Relaxed structures from a DFT study of AlI3 adsorbed on Al-terminated Al3Ta(110) precovered with 8.6 Cl per nm²

They can include metastable forms and reference structures, such as a clean host or a free molecule. Learned potentials proposed many of the starting structures, and made any amorphous part.

A slab (Al67Cl12I3Ta18), relaxed in rev-vdW-DF2 with the first 48 atoms held:
100
Lattice="10.8783 0 0 -2.7196 12.8247 0 0 0 27.5" pbc="T T F"
Al 1.36 2.138 6
Al 4.079 2.138 6
Al 6.799 2.138 6
Al 9.518 2.138 6
Al -1.36 6.412 6
Al 1.36 6.412 6
Al 4.079 6.412 6
Al 6.799 6.412 6
Al -1.36 10.687 6
Al 1.36 10.687 6
Al 4.079 10.687 6
Al 6.799 10.687 6
Al 0 0 7.36
Ta 2.72 0 7.36
Al 5.439 0 7.36
Ta 8.159 0 7.36
Ta 0 4.275 7.36
Al 2.72 4.275 7.36
Ta 5.439 4.275 7.36
Al 8.159 4.275 7.36
Al 0 8.55 7.36
Ta 2.72 8.55 7.36
Al 5.439 8.55 7.36
Ta 8.159 8.55 7.36
Al 1.36 2.138 8.72
Al 4.079 2.138 8.72
Al 6.799 2.138 8.72
Al 9.518 2.138 8.72
Al -1.36 6.412 8.72
Al 1.36 6.412 8.72
Al 4.079 6.412 8.72
Al 6.799 6.412 8.72
Al -1.36 10.687 8.72
Al 1.36 10.687 8.72
Al 4.079 10.687 8.72
Al 6.799 10.687 8.72
Ta 0 0 10.079
Al 2.72 0 10.079
Ta 5.439 0 10.079
Al 8.159 0 10.079
Al 0 4.275 10.079
Ta 2.72 4.275 10.079
Al 5.439 4.275 10.079
Ta 8.159 4.275 10.079
Ta 0 8.55 10.079
Al 2.72 8.55 10.079
Ta 5.439 8.55 10.079
Al 8.159 8.55 10.079
Al 4.069 2.149 11.423
Al 6.807 2.147 11.422
Al -1.351 6.447 11.43
Al 1.361 6.412 11.426
Al -1.349 10.676 11.42
Al 6.791 10.676 11.42
Al 4.074 6.379 11.451
Al 6.797 6.414 11.456
Al 1.351 2.185 11.573
Al 9.529 2.183 11.572
Al 1.37 10.638 11.573
Al 4.064 10.639 11.569
Ta 5.446 4.28 12.745
Ta -0.008 4.406 12.703
Ta 2.724 8.416 12.702
Ta 8.156 8.54 12.745
Ta -0.002 12.823 12.81
Ta 5.44 12.817 12.805
Al 5.437 0.022 12.872
Al 2.7 4.261 12.909
Al 8.172 4.25 12.908
Al 0.024 8.565 12.896
Al 5.418 8.572 12.898
Al 8.16 12.797 12.871
Al 4.09 2.218 14.109
Al 6.793 2.195 14.11
Al -1.37 10.602 14.107
Al 6.803 10.606 14.108
Al 1.357 6.41 14.249
Al 9.505 6.434 14.202
Al 4.096 6.405 14.278
Al 6.806 6.416 14.263
Al 9.288 1.124 14.932
Al 1.597 1.159 14.925
Cl -0.017 3.014 14.905
Cl 2.722 9.796 14.903
Al 1.116 11.665 14.925
Al 4.308 11.666 14.925
Cl 2.725 5.634 16.007
Cl -0.077 7.191 15.97
Cl 5.5 7.263 15.981
Cl 8.133 5.305 16.056
Cl 7.797 2.092 16.339
Cl 3.054 2.261 16.297
Cl -0.337 10.557 16.293
Cl 5.772 10.605 16.313
Cl 0.022 0.342 16.483
Cl 2.695 12.455 16.484
Al 8.078 5.663 18.436
I 8.162 8.166 18.691
I -0.71 4.389 19.01
I 5.888 4.54 18.959

A slab (Al67Cl12I3Ta18), relaxed in rev-vdW-DF2 with the first 48 atoms held:
100
Lattice="10.8783 0 0 -2.7196 12.8247 0 0 0 27.5" pbc="T T F"
Al 1.36 2.138 6
Al 4.079 2.138 6
Al 6.799 2.138 6
Al 9.518 2.138 6
Al -1.36 6.412 6
Al 1.36 6.412 6
Al 4.079 6.412 6
Al 6.799 6.412 6
Al -1.36 10.687 6
Al 1.36 10.687 6
Al 4.079 10.687 6
Al 6.799 10.687 6
Al 0 0 7.36
Ta 2.72 0 7.36
Al 5.439 0 7.36
Ta 8.159 0 7.36
Ta 0 4.275 7.36
Al 2.72 4.275 7.36
Ta 5.439 4.275 7.36
Al 8.159 4.275 7.36
Al 0 8.55 7.36
Ta 2.72 8.55 7.36
Al 5.439 8.55 7.36
Ta 8.159 8.55 7.36
Al 1.36 2.138 8.72
Al 4.079 2.138 8.72
Al 6.799 2.138 8.72
Al 9.518 2.138 8.72
Al -1.36 6.412 8.72
Al 1.36 6.412 8.72
Al 4.079 6.412 8.72
Al 6.799 6.412 8.72
Al -1.36 10.687 8.72
Al 1.36 10.687 8.72
Al 4.079 10.687 8.72
Al 6.799 10.687 8.72
Ta 0 0 10.079
Al 2.72 0 10.079
Ta 5.439 0 10.079
Al 8.159 0 10.079
Al 0 4.275 10.079
Ta 2.72 4.275 10.079
Al 5.439 4.275 10.079
Ta 8.159 4.275 10.079
Ta 0 8.55 10.079
Al 2.72 8.55 10.079
Ta 5.439 8.55 10.079
Al 8.159 8.55 10.079
Al 4.085 2.148 11.443
Al -1.344 6.434 11.37
Al 1.37 6.43 11.395
Al 4.087 6.396 11.415
Al 6.795 6.402 11.381
Al -1.349 10.686 11.404
Al 6.784 10.673 11.401
Al 6.782 2.126 11.456
Al 1.36 2.194 11.578
Al 9.504 2.173 11.6
Al 1.365 10.641 11.593
Al 4.066 10.628 11.582
Ta 0.004 4.411 12.707
Ta 2.728 8.439 12.75
Ta 8.171 8.528 12.674
Ta 5.461 4.31 12.798
Al 8.188 4.397 12.83
Ta 2.685 0.002 12.856
Al 10.844 0.014 12.888
Al 2.721 4.394 12.917
Al 0.019 8.511 12.907
Al 5.439 8.504 12.896
Ta 5.438 12.744 12.892
Al 2.713 12.774 12.959
Al 6.873 10.525 14.038
Al -1.368 10.577 14.049
Al 3.783 2.163 14.086
Al 7.353 2.214 14.057
Al 1.356 6.441 14.145
Al 9.499 6.439 14.082
Al 6.824 6.477 14.095
Al 4.102 6.457 14.177
Cl 0.023 3.044 14.803
Al 1.414 1.223 14.926
Cl 2.634 9.87 15.042
Al 4.427 11.326 14.954
Al 0.896 11.76 15.114
Cl 5.537 3.097 15.235
Al 8.994 0.582 15.416
Cl 5.861 9.642 15.932
Cl 8.119 6.182 16.041
Cl -0.528 10.15 16.146
Cl 2.701 2.57 16.242
Cl 8.326 2.591 16.279
Cl 0.768 6.507 16.515
Cl 0.071 0.257 16.595
Cl 1.66 12.595 16.928
I 4.479 6.194 16.951
Cl 4.859 12.381 16.971
Al 2.233 6.762 18.219
I 2.274 9.135 18.973
I 1.781 4.922 19.834

A slab (Al67Cl12I3Ta18), relaxed in rev-vdW-DF2 with the first 48 atoms held:
100
Lattice="10.8783 0 0 -2.7196 12.8247 0 0 0 27.5" pbc="T T F"
Al 1.36 2.138 6
Al 4.079 2.138 6
Al 6.799 2.138 6
Al 9.518 2.138 6
Al -1.36 6.412 6
Al 1.36 6.412 6
Al 4.079 6.412 6
Al 6.799 6.412 6
Al -1.36 10.687 6
Al 1.36 10.687 6
Al 4.079 10.687 6
Al 6.799 10.687 6
Al 0 0 7.36
Ta 2.72 0 7.36
Al 5.439 0 7.36
Ta 8.159 0 7.36
Ta 0 4.275 7.36
Al 2.72 4.275 7.36
Ta 5.439 4.275 7.36
Al 8.159 4.275 7.36
Al 0 8.55 7.36
Ta 2.72 8.55 7.36
Al 5.439 8.55 7.36
Ta 8.159 8.55 7.36
Al 1.36 2.138 8.72
Al 4.079 2.138 8.72
Al 6.799 2.138 8.72
Al 9.518 2.138 8.72
Al -1.36 6.412 8.72
Al 1.36 6.412 8.72
Al 4.079 6.412 8.72
Al 6.799 6.412 8.72
Al -1.36 10.687 8.72
Al 1.36 10.687 8.72
Al 4.079 10.687 8.72
Al 6.799 10.687 8.72
Ta 0 0 10.079
Al 2.72 0 10.079
Ta 5.439 0 10.079
Al 8.159 0 10.079
Al 0 4.275 10.079
Ta 2.72 4.275 10.079
Al 5.439 4.275 10.079
Ta 8.159 4.275 10.079
Ta 0 8.55 10.079
Al 2.72 8.55 10.079
Ta 5.439 8.55 10.079
Al 8.159 8.55 10.079
Al 4.085 2.155 11.412
Al 6.796 2.157 11.42
Al -1.353 6.437 11.425
Al 1.367 6.404 11.388
Al 4.084 6.385 11.429
Al 6.787 6.416 11.411
Al -1.35 10.672 11.417
Al 6.791 10.677 11.416
Al 1.359 2.179 11.578
Al 9.515 2.187 11.587
Al 1.362 10.62 11.587
Al 4.067 10.636 11.563
Ta 0.001 4.381 12.702
Ta 2.73 8.416 12.7
Ta 8.157 8.549 12.75
Ta 5.44 4.311 12.792
Ta 0.003 12.807 12.83
Ta 5.444 12.804 12.823
Al 8.163 12.789 12.844
Al 5.442 0.034 12.85
Al 2.7 4.332 12.883
Al 8.181 4.347 12.938
Al 0.015 8.498 12.948
Al 5.423 8.551 12.89
Al 3.814 2.17 14.042
Al 7.075 2.165 14.06
Al 1.345 6.393 14.103
Al 6.833 6.492 14.113
Al -1.358 10.585 14.107
Al 6.803 10.585 14.107
Al 9.505 6.409 14.195
Al 4.082 6.473 14.27
Cl 0.024 2.915 14.871
Cl 2.73 9.802 14.883
Al 1.141 11.634 14.918
Al 4.308 11.651 14.918
Al 1.554 1.005 14.999
Al 9.358 1.013 14.97
Cl 5.425 3.275 15.331
Cl 2.502 5.967 16.051
Cl 5.703 6.811 16.061
Cl -0.257 10.396 16.239
Cl 5.706 10.45 16.256
Cl 8.116 2.146 16.419
Cl -0.004 0.112 16.489
Cl 2.768 2.091 16.496
Cl -1.154 6.002 16.473
Cl 2.722 12.482 16.465
I 8.107 8.891 18.576
Al 8.972 6.526 18.681
I 7.189 4.799 19.098
I 0.275 6.219 19.873

A slab (Al66Cl12Ta18), relaxed in rev-vdW-DF2 with the first 48 atoms held:
96
Lattice="10.8783 0 0 -2.7196 12.8247 0 0 0 27.5" pbc="T T F"
Al 1.36 2.138 6
Al 4.079 2.138 6
Al 6.799 2.138 6
Al 9.518 2.138 6
Al -1.36 6.412 6
Al 1.36 6.412 6
Al 4.079 6.412 6
Al 6.799 6.412 6
Al -1.36 10.687 6
Al 1.36 10.687 6
Al 4.079 10.687 6
Al 6.799 10.687 6
Al 0 0 7.36
Ta 2.72 0 7.36
Al 5.439 0 7.36
Ta 8.159 0 7.36
Ta 0 4.275 7.36
Al 2.72 4.275 7.36
Ta 5.439 4.275 7.36
Al 8.159 4.275 7.36
Al 0 8.55 7.36
Ta 2.72 8.55 7.36
Al 5.439 8.55 7.36
Ta 8.159 8.55 7.36
Al 1.36 2.138 8.72
Al 4.079 2.138 8.72
Al 6.799 2.138 8.72
Al 9.518 2.138 8.72
Al -1.36 6.412 8.72
Al 1.36 6.412 8.72
Al 4.079 6.412 8.72
Al 6.799 6.412 8.72
Al -1.36 10.687 8.72
Al 1.36 10.687 8.72
Al 4.079 10.687 8.72
Al 6.799 10.687 8.72
Ta 0 0 10.079
Al 2.72 0 10.079
Ta 5.439 0 10.079
Al 8.159 0 10.079
Al 0 4.275 10.079
Ta 2.72 4.275 10.079
Al 5.439 4.275 10.079
Ta 8.159 4.275 10.079
Ta 0 8.55 10.079
Al 2.72 8.55 10.079
Ta 5.439 8.55 10.079
Al 8.159 8.55 10.079
Al 4.069 2.15 11.417
Al 6.807 2.149 11.418
Al -1.354 6.446 11.449
Al 1.36 6.412 11.424
Al 4.073 6.378 11.448
Al -1.349 10.675 11.417
Al 6.791 10.675 11.417
Al 6.799 6.412 11.471
Al 1.348 2.186 11.573
Al 9.533 2.184 11.57
Al 1.371 10.639 11.573
Al 4.065 10.64 11.57
Ta 5.442 4.281 12.744
Ta -0.005 4.408 12.702
Ta 2.725 8.416 12.702
Ta 8.156 8.544 12.744
Ta 2.72 0 12.808
Ta 8.159 0 12.809
Al 5.439 0.025 12.867
Al 8.176 4.248 12.904
Al 2.699 4.257 12.903
Al 0.02 8.566 12.903
Al 5.423 8.574 12.905
Al 8.16 12.799 12.867
Al 4.089 2.215 14.097
Al 6.789 2.211 14.1
Al -1.368 10.609 14.097
Al 6.809 10.614 14.098
Al 1.361 6.412 14.236
Al 4.092 6.405 14.269
Al 6.8 6.413 14.31
Al 9.507 6.417 14.269
Al 1.598 1.157 14.916
Al 9.282 1.155 14.918
Cl -0.002 3.021 14.907
Cl 2.721 9.803 14.907
Al 1.12 11.669 14.918
Al 4.316 11.669 14.918
Cl 8.158 5.549 16.015
Cl 2.723 5.574 15.989
Cl 0.001 7.252 15.988
Cl 5.438 7.278 16.012
Cl 3.055 2.225 16.315
Cl 7.823 2.209 16.323
Cl -0.337 10.6 16.316
Cl 5.775 10.615 16.323
Cl 0.002 0.355 16.48
Cl 2.715 12.47 16.48
